{"formula": "2H-MoS2", "sg": "#194", "case": "tungsten–vacancy complex (W_Mo–V_S), 2H, expt. lattice, 0 charge state", "xc": "r2SCAN meta-GGA", "remark": "such values missed their lab check, which had only other elements", "ΔEB(Mo 3d) relative to the perfect crystal (initial state, mean of 2 atoms 2.5 Å from the defect centre) [eV]": -0.04, "sulfur 2p initial-state core-level shift (CLS) in binding energy with respect to the pristine crystal, for the one atom with the lower value among 2 inequivalent types 2.5 Å from the center of the defect [eV]": -0.08, "initial-state S 2p core-level binding energy shift relative to the pristine crystal, averaged over 2 atoms at 2.5 Å from the defect center (higher value of 2 inequivalent site types at that distance) [eV]": 0.03, "ΔEB(S 2p) relative to the perfect crystal (initial state, mean of 2 atoms 3.3 Å from the defect centre) [eV]": 0.00, "ΔEB(S 2p) relative to the perfect crystal (initial state, mean of 2 atoms 3.4 Å from the defect centre) [eV]": 0.09, "ΔEB(Mo 3d) relative to the perfect crystal (initial state, mean of 2 atoms 3.4 Å from the defect centre) [eV]": 0.01}